Calculated properties

Ba/W co-doped tetragonal HfO$_2$ (P42/nmc) with 6.25% Ba and 6.25% W on the cation sites, stress-free, one quasi-random Hf28Ba2W2O64 cell
functional: DFT-LDA
remark: not checked against measurements; the tetragonal cell is distorted, and is tetragonal only on average
min(a$_{pc}$, b$_{pc}$, c$_{pc}$): 5.070 Å
middle pseudocubic lattice parameter: 5.093 Å
pseudocubic long-axis length: 5.138 Å

a single Ta adatom at a close-packed step of V(110)
functional: r²SCAN+rVV10
remark: this method missed its lab check on barriers; the adatom is metastable, as it's lower once it enters or rearranges the surface
E$_{hop}$ for descent over the step (from the upper edge): 2.054 eV
E$_{ex}$ for descent of the step (from the upper edge): 0.236 eV

MgO (magnesium oxide) (Fm-3m), complex formed by a Ti-for-Mg substitution and an Al-for-Mg substitution, charge 0, spin 3/2, about C2v symmetry, nucleus: Al with 6 O at 1.91 to 1.99 Å, part of the defect, 3.0 Å from the atom with the most spin
functional: PBEsol on HSE06 geometries
remark: not a gapped ground state in this method; the isotropic part lacks core polarization
a$_{iso}$(²⁷Al): 31.6 MHz
²⁷Al dipolar hyperfine coupling b (A$_∥$ = a$_{iso}$ + 2b): 0.50 MHz

near-interface Zn_Si in a-SiO$_2$/a-InGaZnO$_4$ (model 2), 5.7 Å into the amorphous SiO2 from interface 2, at a site bonded to 4 O
functional: r2SCAN meta-GGA
remark: one site in one model; involves a charge at which the stack's own anions bond to each other; not converged with the cell's size; the same calculation in HSE06 missed its lab check
effective correlation energy U_eff at charge state -1: 0.87 eV